Computed values

1. cobalt silicide (CoSi2) (space group Fm-3m), fluorite-type structure, under a constant hydrostatic pressure of 8 GPa, in shear on (001) along [110], other stresses relaxed, stress and strain counted from the hydrostatic state: r²SCAN (remark: past the first instability in r2SCAN) true shear stress (at 14% shear strain) 12.4 GPa, true shear stress (at 15.8% shear strain) 12.6 GPa, true shear stress (at 16.6% shear strain) 12.7 GPa, true shear stress (at 17.5% shear strain) 13.5 GPa, true shear stress (at 21% shear strain) 18.0 GPa, true shear stress (at 24.5% shear strain) 22.3 GPa
2. MoSi2 (space group I4/mmm), C11b structure, in shear on (001) along [110], other stresses relaxed: r²SCAN true shear stress (at 1.4% shear strain) 2.98 GPa, true shear stress (at 3.5% shear strain) 7.43 GPa, true shear stress (at 7% shear strain) 14.7 GPa, true shear stress (at 10.5% shear strain) 21.3 GPa, true shear stress (at 14% shear strain) 27.1 GPa, true shear stress (at 17.5% shear strain) 32.1 GPa
3. Si3N4 (space group P63/m), β-Si3N4 structure, (01-10)[0001] shear, other stress components relaxed: RPBE true shear stress (at 1.4% shear strain) 1.40 GPa, true shear stress (at 3.5% shear strain) 3.50 GPa, true shear stress (at 7% shear strain) 6.91 GPa, true shear stress (at 10.5% shear strain) 10.2 GPa, true shear stress (at 14% shear strain) 13.2 GPa, true shear stress (at 17.5% shear strain) 16.0 GPa
4. gallium arsenide (GaAs) (space group F-43m), ordered alloy with Mg substituting for 1 of 8 Ga atoms, neutral Ga7MgAs8 supercell, space group F-43m, (111)[11-2] shear, all other stress components relaxed: GGA-PBEsol true shear stress (at 21% shear strain) 3.57 GPa, true shear stress (at 24.5% shear strain) 3.79 GPa, true shear stress (at 26.2% shear strain) 3.83 GPa, true shear stress (at 28% shear strain) 3.79 GPa, true shear stress (at 31.5% shear strain) 3.49 GPa
5. Si (space group Fd-3m), ordered alloy with B substituting for 1 of 16 Si atoms, neutral Si15B supercell, space group F-43m, (111)[11-2] shear, all other stress components relaxed: r²SCAN true shear stress (at 42% shear strain) 6.93 GPa
6. Nb (space group Im-3m), fully relaxed (123)[-1-11] shear deformation: r²SCAN (remark: the structure may change to another form before the highest stress) true shear stress (at 17.5% shear strain) 5.81 GPa, true shear stress (at 21% shear strain) 6.19 GPa, true shear stress (at 22.8% shear strain) 6.04 GPa, true shear stress (at 24.5% shear strain) 5.57 GPa
7. Pt (space group Fm-3m), fully relaxed (001)[110] shear deformation: GGA-PBEsol (remark: sensitive to the electronic smearing) true shear stress (at 1.4% shear strain) 0.99 GPa, true shear stress (at 3.5% shear strain) 2.42 GPa
8. Ta (space group Im-3m), fully relaxed (001)[100] shear deformation: GGA-PBEsol true shear stress (at 1.4% shear strain) 1.09 GPa, true shear stress (at 3.5% shear strain) 2.57 GPa, true shear stress (at 7% shear strain) 4.83 GPa, true shear stress (at 10.5% shear strain) 6.35 GPa, true shear stress (at 14% shear strain) 8.86 GPa, true shear stress (at 17.5% shear strain) 11.5 GPa
9. zinc oxide (ZnO) (space group P63mc), wurtzite phase, under pure shear stress on the (11-20) plane in the [0001] direction: GGA-PBEsol true shear stress (at 21% shear strain) 7.54 GPa, true shear stress (at 24.5% shear strain) 8.66 GPa
10. Rh (space group Fm-3m), relaxed shear on the (111) plane in the [11-2] direction at a fixed hydrostatic pressure of −2 GPa, stress and strain measured from equilibrium at that pressure: r²SCAN true shear stress (at 17.5% shear strain) 11.7 GPa
11. tungsten silicide (WSi2) (space group I4/mmm), C11b structure, (011)[100] shear, all other stress components relaxed: GGA-PBEsol true shear stress (at 1.4% shear strain) 2.99 GPa, true shear stress (at 3.5% shear strain) 7.41 GPa, true shear stress (at 7% shear strain) 14.4 GPa, true shear stress (at 10.5% shear strain) 20.7 GPa, true shear stress (at 14% shear strain) 25.5 GPa
12. gallium nitride (GaN) (space group P63mc), wurtzite phase, under pure shear stress on the (0001) plane in the [1-100] direction: RPBE true shear stress (at 21% shear strain) 15.3 GPa, true shear stress (at 24.5% shear strain) 16.8 GPa, true shear stress (at 28% shear strain) 17.9 GPa, true shear stress (at 31.5% shear strain) 18.7 GPa, true shear stress (at 33% shear strain) 18.8 GPa, true shear stress (at 35% shear strain) 18.6 GPa